Q: What does SCAN give for beta-silicon triboride?
A: The mass density is 2.49 g cm⁻³.
In experiments on it, the density is 2.52 g/cm³ (orthorhombic).

Q: What does PBEsol give for Mo6Co5Si2 (C2/m)?
A: The mass density is 9.52 g cm⁻³, the decomposition energy ΔEd (compound minus competing phases) is -27 meV/atom and the D(EF) is 0.81 per eV per atom.

Task: estimate the r2SCAN result for trigonal CsLa3Hf4Sb2Te2O24 (P-3).
Answer: mass density 6.39 g cm⁻³, decomposition energy ΔEd (compound minus competing phases) 55 meV/atom and cohesion energy 5.92 eV per atom

Q: What does r2SCAN+rVV10 give for orthorhombic RbGdZnSe3 (Cmcm)?
A: The mass density is 5.31 g cm⁻³, the decomposition energy ΔEd (compound minus competing phases) is -3 meV/atom and the cohesion energy is 4.10 eV per atom.

Q: What does r2SCAN+rVV10 give for orthorhombic Bi2V4O13 (Cmc2_1)?
A: The mass density is 6.09 g cm⁻³, the decomposition energy ΔEd (compound minus competing phases) is 84 meV/atom and the cohesion energy is 5.44 eV per atom.

Q: What does r2SCAN+rVV10 give for hexagonal NaNbSe2 (P6_3/mmc)?
A: The mass density is 5.64 g cm⁻³, the decomposition energy ΔEd (compound minus competing phases) is -41 meV/atom and the cohesion energy is 4.53 eV per atom.

Q: What does r2SCAN give for Y2GaIrW2O12 (P21)?
A: The mass density is 7.94 g cm⁻³, the decomposition energy ΔEd (compound minus competing phases) is 37 meV/atom and the cohesion energy is 6.34 eV per atom.

Q: What does r2SCAN give for orthorhombic ordered W0.5Mo0.5S2 (Pmn2_1)?
A: The mass density is 5.92 g cm⁻³ and the cohesion energy is 5.18 eV per atom.

Q: What does r2SCAN+rVV10 give for orthorhombic copper strontium tin selenide (SrCu2SnSe4) (Ama2)?
A: The mass density is 5.48 g cm⁻³, the decomposition energy ΔEd (compound minus competing phases) is 30 meV/atom and the cohesion energy is 3.87 eV per atom.

Q: What does r2SCAN+rVV10 give for triclinic Bi8Mo7Se14S12 (P1)?
A: The mass density is 6.27 g cm⁻³, the decomposition energy ΔEd (compound minus competing phases) is 15 meV/atom and the cohesion energy is 4.01 eV per atom.

Task: estimate the r2SCAN result for orthorhombic nickel monoaluminide (NiAl) (Cmcm).
Answer: mass density 5.84 g cm⁻³, decomposition energy ΔEd (compound minus competing phases) 188 meV/atom, cohesion energy 4.61 eV per atom and D(EF) 0.42 per eV per atom
In the lab, NiAl (Pm-3m) shows a density of 5.86 g/cm³.

Task: estimate the BEEF-vdW result for cubic LiIr2Si (Fm-3m).
Answer: mass density 14.10 g cm⁻³ and D(EF) 0.23 per eV per atom